Calculated properties

According to DFT (r2SCAN), ordered ScSe0.5S0.5 [R-3m] has a λ at the reflectance dip of 420 nm and a R_min at the reflectivity dip of 9 %. At the DFT (r2SCAN) level, ordered LaGe0.5Si1.5 [Imm2] shows a λ at the reflectance dip of 440 nm and a R_min at the reflectivity dip of 46 %. At the DFT (r2SCAN) level, Mg3Pd4Si [I4/mmm] shows a λ at the reflectance dip of 460 nm and a R_min at the reflectivity dip of 32 %. At the r2SCAN+rVV10 level, Ba2YS3 [P-3m1] shows a λ at the reflectance dip of 630 nm and a R_min at the reflectivity dip of 2 %. At the DFT (r2SCAN) level, MAX-phase V2GaC shows a λ at the reflectance dip of 480 nm and a R_min at the reflectivity dip of 48 %. According to DFT (r2SCAN), Sc4In3Sn [Pmm2] has a λ at the reflectance dip of 400 nm and a R_min at the reflectivity dip of 34 %. According to DFT (r2SCAN), LaRh2Al2 [I4/mmm] has a λ at the reflectance dip of 660 nm and a R_min at the reflectivity dip of 52 %. According to DFT (r2SCAN), YMoGe3 [P63/mmc] has a λ at the reflectance dip of 690 nm and a R_min at the reflectivity dip of 46 %. According to DFT (r2SCAN), Y3Pd2Cu4 [C2/m] has a λ at the reflectance dip of 570 nm and a R_min at the reflectivity dip of 46 %. According to r2SCAN+rVV10, SrY3Se4 [Cmmm] has a λ at the reflectance dip of 460 nm and a R_min at the reflectivity dip of 5 %. At the DFT (r2SCAN) level, Ca3Pt3In [Cmcm] shows a λ at the reflectance dip of 490 nm and a R_min at the reflectivity dip of 38 %. According to DFT (r2SCAN), Mg2AuZn3 [Fmmm] has a λ at the reflectance dip of 620 nm and a R_min at the reflectivity dip of 65 %. According to DFT (r2SCAN), MgZrIr2 [P4/mmm] has a λ at the reflectance dip of 410 nm and a R_min at the reflectivity dip of 39 %. According to r2SCAN+rVV10, Rb2PdI6 [Fm-3m] has a λ at the reflectance dip of 540 nm and a R_min at the reflectivity dip of 6 %. According to DFT (r2SCAN), RuZn2Si [P6_3/mmc] has a λ at the reflectance dip of 720 nm and a R_min at the reflectivity dip of 36 %. At the DFT (r2SCAN) level, Sr2Pd6SnB [R-3m] shows a λ at the reflectance dip of 720 nm and a R_min at the reflectivity dip of 44 %.